When a vacancy of O in hexagonal La2O3 (space group P-3m1) (charge +1, spin 1/2, on the O site with 6 La at a mean 2.73 Å, about D3d symmetry, nucleus: La with 6 O at 2.30 to 2.72 Å, with the most spin, mean of 6 alike) is calculated with PBEsol on HSE06 geometries (remark: the isotropic part lacks core polarization), the ¹³⁹La isotropic hyperfine coupling constant is 140 MHz and the anisotropic HF constant b of ¹³⁹La (defined by A∥ = a + 2b) is 20.8 MHz.